With r²SCAN, we obtain for Ba3Zn3N4 [C2/m] a V/N of 22.7 Å³ per atom. With r²SCAN+U, we obtain for Ni3TiO5 [P2_1/m] a V/N of 10.3 Å³ per atom. With r²SCAN+rVV10, we obtain for Co2NiCu3As3 [C2/m] a V/N of 12.7 Å³ per atom. With HSE06, we obtain for Ba2La4Al3Ti2WO18 [P-3] a V/N of 11.8 Å³ per atom. Calculations on MnBe3 [Pm-3m] with r²SCAN yield a V/N of 8.7 Å³ per atom. With r²SCAN+U+rVV10, we obtain for Mg2O(SO4) [I4_1/amd] a V/N of 11.0 Å³ per atom. With r²SCAN, we obtain for Al2RuO5 [C2/c] a V/N of 9.2 Å³ per atom. With r²SCAN, we obtain for Co4NiIr5 [P2/m] a V/N of 12.8 Å³ per atom.